First-principles data

Q: What does transition-state theory on ωB97M-V//r2SCAN+rVV10 give for trimethylgallium adsorbed on a full inhibitor layer of butanethiol (bound by BuSH + OH* → C4H9S* + H2O; 3.3 per nm²) on amorphous HfO2 with 6.7 OH per 100 Å² of surface (A = 1.19 nm² per cell) (remark: not checked against measurements; one patch of a glass that a learned potential made; with estimated vibrations)?
A: The Arrhenius desorption activation energy of the intact molecule at 250 °C is 0.95 eV, the log10 of the rate coefficient for molecular desorption in s⁻¹ at 150 °C is 8.6, the log10 of the rate coefficient for molecular desorption in s⁻¹ at 250 °C is 10.8 and the log10 of the rate coefficient for molecular desorption in s⁻¹ at 350 °C is 12.2.

Q: What does transition-state theory on optB88-vdW//r2SCAN+rVV10 give for WOCl4 adsorbed on a full inhibitor layer of aniline (bound by aniline → C6H6N* + ½ H2; 4.5 per nm²) on TiN (100), bare (A = 1.78 nm² per cell) (remark: not checked against measurements; the adsorbed precursor is ionized, so this holds only at about one per cell; with estimated vibrations)?
A: The Arrhenius desorption activation energy of the intact molecule at 400 °C is 0.87 eV, the log10 of the rate coefficient for molecular desorption in s⁻¹ at 250 °C is 8.3, the log10 of the rate coefficient for molecular desorption in s⁻¹ at 400 °C is 10.2 and the log10 of the rate coefficient for molecular desorption in s⁻¹ at 550 °C is 11.4.

Q: What does transition-state theory on rev-vdW-DF2//r2SCAN+rVV10 give for bis(ethylcyclopentadienyl)ruthenium adsorbed on a full inhibitor layer of isopropanol (bound by iPrOH → C3H7O* + ½ H2; 3.4 per nm²), less one molecule per cell, on clean (111) surface of copper (A = 1.48 nm² per cell) (remark: not checked against measurements; with estimated vibrations)?
A: The Arrhenius desorption activation energy of the intact molecule at 250 °C is 0.72 eV, the log10 of the rate coefficient for molecular desorption in s⁻¹ at 150 °C is 9.7, the log10 of the rate coefficient for molecular desorption in s⁻¹ at 250 °C is 11.3 and the log10 of the rate coefficient for molecular desorption in s⁻¹ at 350 °C is 12.4.

Q: What does transition-state theory on r2SCAN+rVV10 give for bis(ethylcyclopentadienyl)ruthenium adsorbed on bare Ta(110) (1.23 nm² cell) (remark: the adsorbed molecule has a nearly broken bond)?
A: The Arrhenius desorption activation energy of the intact molecule at 250 °C is 4.82 eV, the log10 of the prefactor of molecular desorption in s⁻¹ at 250 °C is 18.8, the log10 of the rate coefficient for molecular desorption in s⁻¹ at 150 °C is -38.7, the log10 of the rate coefficient for molecular desorption in s⁻¹ at 250 °C is -27.7, the log10 of the rate coefficient for molecular desorption in s⁻¹ at 350 °C is -20.2 and the log10 of the rate coefficient for molecular desorption in s⁻¹ at 450 °C is -14.9.

Task: estimate the transition-state theory on rev-vdW-DF2//r2SCAN+rVV10 result for (1-ethyl-1,4-cyclohexadiene)(ethylbenzene)ruthenium adsorbed on amorphous Si3N4 with F and NH surface densities of 4.3 and 4.3 nm⁻², respectively (A = 1.16 nm² per cell) (remark: not checked against measurements; crowded by its periodic images; one patch of a glass that a learned potential made; the slab has a lower form).
Answer: Arrhenius desorption activation energy of the intact molecule at 250 °C 0.73 eV, log10 of the rate coefficient for molecular desorption in s⁻¹ at 150 °C 9.6, log10 of the rate coefficient for molecular desorption in s⁻¹ at 250 °C 11.3 and log10 of the rate coefficient for molecular desorption in s⁻¹ at 350 °C 12.4

Task: estimate the transition-state theory on r2SCAN+rVV10 result for H2 adsorbed on methylated amorphous SiO2 (a model of SiOCH), with 2.8 Si-CH3 and 1.4 OH per nm², carrying the product of O-H* + Ru(acac)2(CO)2 → O-Ru(acac)(CO)2* + Hacac (A = 1.45 nm² per cell) (remark: not checked against measurements; one patch of a glass that a learned potential made; the slab may have a lower form).
Answer: Arrhenius desorption activation energy of the intact molecule at 250 °C 0.42 eV, log10 of the prefactor of molecular desorption in s⁻¹ at 250 °C 15.5, log10 of the rate coefficient for molecular desorption in s⁻¹ at 150 °C 10.4, log10 of the rate coefficient for molecular desorption in s⁻¹ at 250 °C 11.4, log10 of the rate coefficient for molecular desorption in s⁻¹ at 350 °C 12.0 and log10 of the rate coefficient for molecular desorption in s⁻¹ at 450 °C 12.5

Task: estimate the transition-state theory on rev-vdW-DF2//r2SCAN+rVV10 result for Mo(CO)6 adsorbed on a full inhibitor layer of octylphosphonic acid (bound by OctPO3H2 → PC8H18O3* + ½ H2; 5.9 per nm²), less one molecule per cell, on clean (110) surface of molybdenum (A = 1.54 nm² per cell) (remark: not checked against measurements; the reference layer relaxed to a lower form; with estimated vibrations).
Answer: Arrhenius desorption activation energy of the intact molecule at 250 °C 0.39 eV, log10 of the rate coefficient for molecular desorption in s⁻¹ at 150 °C 11.7 and log10 of the rate coefficient for molecular desorption in s⁻¹ at 250 °C 12.7

Task: estimate the transition-state theory on rev-vdW-DF2//r2SCAN+rVV10 result for H2O adsorbed on a full inhibitor layer of bis(dimethylamino)dimethylsilane (bound by SiMe2(NMe2)2 → SiC4H12N* + C2H6N*; 1.3 per nm²) on clean C54-TiSi2(001) surface (A = 1.57 nm² per cell) (remark: r2SCAN+rVV10 missed its lab check on layers' densities and losses; the slab has a lower form).
Answer: Arrhenius desorption activation energy of the intact molecule at 250 °C 0.57 eV, log10 of the rate coefficient for molecular desorption in s⁻¹ at 150 °C 8.9, log10 of the rate coefficient for molecular desorption in s⁻¹ at 250 °C 10.2, log10 of the rate coefficient for molecular desorption in s⁻¹ at 350 °C 11.1 and log10 of the rate coefficient for molecular desorption in s⁻¹ at 450 °C 11.7

Q: What does transition-state theory on rev-vdW-DF2//r2SCAN+rVV10 give for tris(cyclopentadienyl)lanthanum adsorbed on a full inhibitor layer of aniline (bound by aniline → C6H6N* + ½ H2; 2.7 per nm²), less one molecule per cell, on clean (110) surface of tungsten (A = 1.48 nm² per cell) (remark: not checked against measurements; with estimated vibrations)?
A: The Arrhenius desorption activation energy of the intact molecule at 250 °C is 1.82 eV, the log10 of the rate coefficient for molecular desorption in s⁻¹ at 150 °C is -2.2, the log10 of the rate coefficient for molecular desorption in s⁻¹ at 250 °C is 2.0 and the log10 of the rate coefficient for molecular desorption in s⁻¹ at 350 °C is 4.8.

Task: estimate the transition-state theory on rev-vdW-DF2//r2SCAN+rVV10 result for bis(ethylcyclopentadienyl)ruthenium adsorbed on a full inhibitor layer of benzenethiol (bound by PhSH → C6H5S* + ½ H2; 1.9 per nm²), less one molecule per cell, on clean (0001) surface of ruthenium (A = 1.57 nm² per cell) (remark: not checked against measurements; the inhibitors move aside, over an unknown barrier; with estimated vibrations).
Answer: Arrhenius desorption activation energy of the intact molecule at 250 °C 2.07 eV, log10 of the rate coefficient for molecular desorption in s⁻¹ at 150 °C -6.2, log10 of the rate coefficient for molecular desorption in s⁻¹ at 250 °C -1.4 and log10 of the rate coefficient for molecular desorption in s⁻¹ at 350 °C 1.7

Q: What does transition-state theory on optB88-vdW//r2SCAN+rVV10 give for HfCl4 adsorbed on a full inhibitor layer of pyridine (bound by pyridine → C5H4N* + ½ H2; 4.2 per nm²) on clean (111) surface of platinum (A = 1.67 nm² per cell) (remark: not checked against measurements; with estimated vibrations)?
A: The Arrhenius desorption activation energy of the intact molecule at 250 °C is 0.54 eV, the log10 of the rate coefficient for molecular desorption in s⁻¹ at 150 °C is 10.7, the log10 of the rate coefficient for molecular desorption in s⁻¹ at 250 °C is 11.9 and the log10 of the rate coefficient for molecular desorption in s⁻¹ at 350 °C is 12.8.

Task: estimate the transition-state theory on r2SCAN+rVV10 result for MoCl5 adsorbed on a full inhibitor layer of trimethoxy(propyl)silane (bound by Si(nPr)(OMe)3 + H* → SiC5H13O2* + CH4O; 1.6 per nm²), less one molecule per cell, on amorphous Ta2O5 with 4.7 OH per nm² (1.27 nm² cell) (remark: not checked against measurements; one patch of a glass that a learned potential made; the slab has a lower form; with estimated vibrations).
Answer: Arrhenius desorption activation energy of the intact molecule at 400 °C 1.40 eV, log10 of the prefactor of molecular desorption in s⁻¹ at 400 °C 17.7, log10 of the rate coefficient for molecular desorption in s⁻¹ at 250 °C 4.2, log10 of the rate coefficient for molecular desorption in s⁻¹ at 400 °C 7.3 and log10 of the rate coefficient for molecular desorption in s⁻¹ at 550 °C 9.2

Q: What does transition-state theory on r2SCAN+rVV10 give for HfCl4 adsorbed on a full inhibitor layer of acetic acid (bound by AcOH + OH* → C2H3O2* + H2O; 4.5 per nm²), less one molecule per cell, on hydroxylated m-ZrO2(-111) with 4.5 × 10¹⁴ bridging OH/cm² (A = 1.33 nm² per cell) (remark: not checked against measurements; with estimated vibrations)?
A: The Arrhenius desorption activation energy of the intact molecule at 250 °C is 2.18 eV, the log10 of the prefactor of molecular desorption in s⁻¹ at 250 °C is 17.3, the log10 of the rate coefficient for molecular desorption in s⁻¹ at 150 °C is -8.7, the log10 of the rate coefficient for molecular desorption in s⁻¹ at 250 °C is -3.7 and the log10 of the rate coefficient for molecular desorption in s⁻¹ at 350 °C is -0.4.

Q: What does transition-state theory on r2SCAN+rVV10 give for bis(ethylcyclopentadienyl)ruthenium adsorbed on a full inhibitor layer of butanethiol (bound by BuSH + NH2* → C4H9S* + NH3; 3.4 per nm²) on (NH2 + H)/Si(100)-(2×1) (1 NH2 and 1 H per dimer, all NH2 on the same side of the row) (A = 1.18 nm² per cell) (remark: not checked against measurements; with estimated vibrations)?
A: The Arrhenius desorption activation energy of the intact molecule at 250 °C is 0.57 eV, the log10 of the prefactor of molecular desorption in s⁻¹ at 250 °C is 18.2, the log10 of the rate coefficient for molecular desorption in s⁻¹ at 150 °C is 11.4 and the log10 of the rate coefficient for molecular desorption in s⁻¹ at 250 °C is 12.7.

Task: estimate the transition-state theory on HSE06-D3(BJ)//r2SCAN+rVV10 result for tetrakis(dimethylamido)hafnium adsorbed on hydroxylated hexagonal La2O3(0001), with 10.0 OH per nm² (1.20 nm² cell) (remark: not checked against measurements; includes a rearrangement of the surface; the slab has a lower form; the surface has many forms, and lower ones may exist).
Answer: Arrhenius desorption activation energy of the intact molecule at 250 °C 2.16 eV, log10 of the rate coefficient for molecular desorption in s⁻¹ at 150 °C -0.9, log10 of the rate coefficient for molecular desorption in s⁻¹ at 250 °C 4.0, log10 of the rate coefficient for molecular desorption in s⁻¹ at 350 °C 7.4 and log10 of the rate coefficient for molecular desorption in s⁻¹ at 450 °C 9.8

Task: estimate the transition-state theory on r2SCAN+rVV10 result for bis(ethylcyclopentadienyl)ruthenium adsorbed on a full inhibitor layer of acetic acid (bound by AcOH + OH* → C2H3O2* + H2O; 4.1 per nm²), less one molecule per cell, on amorphous MoO3 with 4.1 OH per nm² (a model of molybdenum's native oxide) (1.46 nm² cell) (remark: not checked against measurements; a structure isn't fully relaxed; one patch of a glass that a learned potential made; the reference layer relaxed to a lower form; with estimated vibrations).
Answer: Arrhenius desorption activation energy of the intact molecule at 250 °C 0.65 eV, log10 of the prefactor of molecular desorption in s⁻¹ at 250 °C 18.2, log10 of the rate coefficient for molecular desorption in s⁻¹ at 150 °C 10.5, log10 of the rate coefficient for molecular desorption in s⁻¹ at 250 °C 12.0 and log10 of the rate coefficient for molecular desorption in s⁻¹ at 350 °C 13.0

Task: estimate the transition-state theory on r2SCAN+rVV10 result for bis(ethylcyclopentadienyl)ruthenium adsorbed on a full inhibitor layer of (dimethylamino)trimethylsilane (bound by SiMe3(NMe2) → SiC5H14N* + ½ H2; 1.9 per nm²), less one molecule per cell, on clean (111) surface of iridium (A = 1.59 nm² per cell) (remark: not checked against measurements; with estimated vibrations).
Answer: Arrhenius desorption activation energy of the intact molecule at 250 °C 1.22 eV, log10 of the prefactor of molecular desorption in s⁻¹ at 250 °C 18.2, log10 of the rate coefficient for molecular desorption in s⁻¹ at 150 °C 3.7, log10 of the rate coefficient for molecular desorption in s⁻¹ at 250 °C 6.5 and log10 of the rate coefficient for molecular desorption in s⁻¹ at 350 °C 8.4

Q: What does transition-state theory on rev-vdW-DF2//r2SCAN+rVV10 give for MoF6 adsorbed on rutile SnO2(110) bearing 4.7 on-top (terminal) OH and 4.7 bridging OH per square nanometre (A = 1.29 nm² per cell) (remark: not checked against measurements; includes a surface proton's move; sensitive to the slab's thickness)?
A: The Arrhenius desorption activation energy of the intact molecule at 250 °C is 0.79 eV, the log10 of the rate coefficient for molecular desorption in s⁻¹ at 150 °C is 8.0, the log10 of the rate coefficient for molecular desorption in s⁻¹ at 250 °C is 9.8, the log10 of the rate coefficient for molecular desorption in s⁻¹ at 350 °C is 11.1 and the log10 of the rate coefficient for molecular desorption in s⁻¹ at 450 °C is 11.9.

Task: estimate the transition-state theory on r2SCAN+rVV10 result for tetrakis(ethylmethylamido)hafnium adsorbed on bare TiC(100) (1.21 nm² cell) (remark: not checked against measurements; crowded by its periodic images).
Answer: Arrhenius desorption activation energy of the intact molecule at 250 °C 2.32 eV, log10 of the prefactor of molecular desorption in s⁻¹ at 250 °C 24.5, log10 of the rate coefficient for molecular desorption in s⁻¹ at 150 °C -3.1, log10 of the rate coefficient for molecular desorption in s⁻¹ at 250 °C 2.2, log10 of the rate coefficient for molecular desorption in s⁻¹ at 350 °C 5.8 and log10 of the rate coefficient for molecular desorption in s⁻¹ at 450 °C 8.3

Q: What does transition-state theory on r2SCAN+rVV10 give for HfCl4 adsorbed on a full inhibitor layer of aniline (bound by aniline → C6H6N* + ½ H2; 3.4 per nm²) on bare W-terminated (0001) surface of WC (A = 0.88 nm² per cell) (remark: not checked against measurements; the layer has a lower form; with estimated vibrations)?
A: The Arrhenius desorption activation energy of the intact molecule at 250 °C is 0.85 eV, the log10 of the prefactor of molecular desorption in s⁻¹ at 250 °C is 17.5, the log10 of the rate coefficient for molecular desorption in s⁻¹ at 150 °C is 7.4, the log10 of the rate coefficient for molecular desorption in s⁻¹ at 250 °C is 9.4 and the log10 of the rate coefficient for molecular desorption in s⁻¹ at 350 °C is 10.7.

Task: estimate the transition-state theory on optB88-vdW//r2SCAN+rVV10 result for bis(ethylcyclopentadienyl)ruthenium adsorbed on a full inhibitor layer of (dimethylamino)trimethylsilane (bound by SiMe3(NMe2) + H* → SiC3H9* + C2H7N; 2.8 per nm²), less one molecule per cell, on wurtzite CoO(0001) with 5.7 bridging OH per nm² (a model of cobalt's native oxide) (1.40 nm² cell) (remark: not checked against measurements; this method nearly closes the oxide's gap; with estimated vibrations).
Answer: Arrhenius desorption activation energy of the intact molecule at 250 °C 1.07 eV, log10 of the rate coefficient for molecular desorption in s⁻¹ at 150 °C 5.5, log10 of the rate coefficient for molecular desorption in s⁻¹ at 250 °C 7.9 and log10 of the rate coefficient for molecular desorption in s⁻¹ at 350 °C 9.6

Task: estimate the transition-state theory on r2SCAN+rVV10 result for TiCl4 adsorbed on a full inhibitor layer of (dimethylamino)trimethylsilane (bound by SiMe3(NMe2) + H* → SiC3H9* + C2H7N; 3.4 per nm²) on amorphous TiO2 with 4.1 OH per 100 Å² of surface (A = 1.46 nm² per cell) (remark: not checked against measurements; one patch of a glass that a learned potential made; with estimated vibrations).
Answer: Arrhenius desorption activation energy of the intact molecule at 250 °C 1.09 eV, log10 of the prefactor of molecular desorption in s⁻¹ at 250 °C 18.3, log10 of the rate coefficient for molecular desorption in s⁻¹ at 150 °C 5.3, log10 of the rate coefficient for molecular desorption in s⁻¹ at 250 °C 7.8 and log10 of the rate coefficient for molecular desorption in s⁻¹ at 350 °C 9.5

Q: What does transition-state theory on rev-vdW-DF2//r2SCAN+rVV10 give for HfCl4 adsorbed on a full inhibitor layer of 3-hexyne (bound by hexyne → C6H10*; 0.6 per nm²) on amorphous-like RuO2 layer on Ru(0001) with 3.8 surface OH per nm² (modelling Ru's native oxide) (A = 1.57 nm² per cell) (remark: not checked against measurements; its electronic state is in doubt; one patch of a glass that a learned potential made; with estimated vibrations)?
A: The Arrhenius desorption activation energy of the intact molecule at 250 °C is 2.04 eV, the log10 of the rate coefficient for molecular desorption in s⁻¹ at 150 °C is -5.6, the log10 of the rate coefficient for molecular desorption in s⁻¹ at 250 °C is -1.0 and the log10 of the rate coefficient for molecular desorption in s⁻¹ at 350 °C is 2.2.